Simulation summary

[r2SCAN] In3O2 in R-3m, no. 166: net magnetization = 0.00 μB/atom
[r2SCAN] BiSrKTeO6 in P-1, no. 2: net magnetization = 0.00 μB/atom
[r2SCAN+rVV10] AlMgCuAgSe4 in I-4, no. 82 (remark: the magnetic order is undecided): net magnetization = 0.09 μB/atom
[r2SCAN] BiSb3 in R-3m, no. 166: net magnetization = 0.00 μB/atom
[r2SCAN] ZrRa2Si2O8 in P-3, no. 147: net magnetization = 0.00 μB/atom
[r2SCAN+rVV10] Al4Ba4Si3As in P-6m2, no. 187: net magnetization = 0.00 μB/atom
[r2SCAN] VAl2LiN4 in Pmn21, no. 31: net magnetization = 0.00 μB/atom
[r2SCAN] M'-type yttrium tantalate: net magnetization = 0.00 μB/atom
[r2SCAN] Ge2N3H in P-3, no. 147: net magnetization = 0.00 μB/atom
[r2SCAN+rVV10] TiSF in Pmmn, no. 59: net magnetization = 0.00 μB/atom
[r2SCAN] ZrScC2 in R-3m, no. 166: net magnetization = 0.00 μB/atom
[r2SCAN+rVV10] AuMn3TlTe4 in Ima2, no. 46: net magnetization = 0.00 μB/atom